DFT results

[HSE06] hafnon (HfSiO4), P–Ti defect pair (P_Si–Ti_Hf), charge -2, spin 1/2, about C1 symmetry, nucleus: Ti with 7 O at 2.05 to 2.55 Å, part of the defect and with the most spin (remark: transition-metal guests' couplings missed their lab check; much of the isotropic part may be the PAW potential's error; the orbital term is left out, and may be large): isotropic ⁴⁷Ti hyperfine coupling a = 48.4 MHz
[r²SCAN + T-matrix] 3C-SiC (F-43m), Au substituting for Si (Au_Si), charge-neutral, N↑ − N↓ = 3 (remark: not checked against measurements; leaves out scattering by the defect's spin or reorientation): lowest resonant phonon-scattering frequency (sharp or broad, from the scattering phase shifts) = 3.0 THz
[PBEsol on r²SCAN geometries] interstitial Ca impurity in hydrogenated silicon carbonitride dielectric (amorphous SiCN:H, [H] = 21 at.%), EF − E_VBM = Eg/2 (remark: not checked against measurements; the glass is a bond-switching model; no lower charge was tried; the guest binds to a flaw of the glass in some cells; this method may prefer other sites): most stable charge state = 0.00 e
[r²SCAN+rVV10] β-Si3N4(0001) with 6.0 NH2 and 6.0 NH per nm², etch step (*N)2(*NH)SiF + HF(g) + H2O(g) → (*N)2SiF2···*NH2 + H2O(g) (HF adding across the Si-N back bond (to *NH), with H2O as the proton's relay; biaxially strained by -2%), 1.44 nm² cell (remark: other bonds change too): calculated gap of the thin slab with its surface states (after the step, with any gaseous product gone) = 3.74 eV
[r²SCAN] C (Fd-3m), carbon interstitial at the Lomer edge dislocation, Burgers vector 1/2⟨110⟩, line along ⟨110⟩, glide plane (001), core structure: 5/7 ring, one defect per 10.1 Å of line (remark: the crystal between the cell's cores is strongly sheared): distance of its best site from the core's centre (charge 0) = 0.9 Å, excess Voronoi volume of its best site in the clean core (charge 0) = 14.1 %
[r²SCAN+rVV10] a shorted capacitor of wurtzite ZnO (0001) between Ta-ended TaC(111) electrodes, 8 cation planes thick, rock-salt TaC strained to fit the film, single domain (remark: the same calculation in HSE06 missed its lab check; an interface reacted; sensitive to the k-mesh; carriers spilled into the film in r2SCAN+rVV10, so barriers and fields reflect a pinned band edge, not the interface): electron barrier (interface that the polarization points away from) = -1.05 eV, electron barrier (interface that the polarization points toward) = 0.02 eV, hole barrier (interface that the polarization points away from) = 2.23 eV, hole barrier (interface that the polarization points toward) = 1.17 eV
[r²SCAN+rVV10] (110) CuBr surface, reaction Cu* + Br* + HCl(g) → CuCl* + HBr(g) at a top Cu atom (originally bonded to 3 Br), surface unit cell of 1.78 nm² (remark: not checked against measurements; the whole slab distorted, so it may not be the real surface): reaction energy of the ligand's uptake = 0.22 eV
[B3LYP-D4/C-PCM] third transition state in the aqueous cleavage of the Ge-O bond of Ge(OH)3-OSiH3 (a cluster model of SiGe's oxide) by HF, no further explicit waters, etchant at 1 mol/L, associative path; at this point: Ge-O breaks: Ge-O distance (bond to the leaving group) = 2.783 Å, magnitude of the imaginary frequency = 68 cm-1
[HSE06-D3(BJ)//r²SCAN+rVV10] α-quartz SiO2(10-10) with 7.6 vicinal silanols per nm², etch step (*O)Si(OH)3 + H2O(g) + H2O(g) → *OH + H2O(g) + Si(OH)4(g) (H2O breaking the last Si-O back bond, with a second H2O as the proton's relay; once the site has reacted with 2 H2O), 1.31 nm² cell (remark: not checked against measurements; a better way to the gas may need less; other bonds change too): desorption energy of both gaseous products = 1.80 eV
[DD-r²SCAN] zinc blende InP (F-43m), Be–P defect pair (Be_In–P_In), ground-state configuration in each charge state: relaxation volume (charge 0) = -35.4 Å³, slope of the formation energy with tensile biaxial strain in the (001) plane (charge 0, minimum over orientations) = 136 meV/%, slope of the formation energy with tensile biaxial strain in the (001) plane (charge 0, maximum over orientations) = 146 meV/%, slope of the formation energy with tensile strain under uniaxial stress along [110] (charge 0, minimum over orientations) = 31 meV/%, slope of the formation energy with tensile strain under uniaxial stress along [110] (charge 0, maximum over orientations) = 104 meV/%
[r²SCAN] Al vacancy near the pseudomorphic Al0.25Ga0.75N/GaN(0001) interface, 6.1 Å into the Al0.25Ga0.75N from interface 2, the N face, (000-1), of GaN against Al0.25Ga0.75N, at a site bonded to 4 N, Fermi level at the VBM of GaN, against fcc Al (remark: one site in one model; a broken-symmetry spin state; not checked against measurements): formation energy (charge +1) = 9.39 eV
[r²SCAN with HSE06 band edges] GaAl3P4 (P-43m), Be on Al's site, an ordered alloy (remark: this method missed its lab check): highest stable charge = 0.00 e, lowest stable charge = -1 e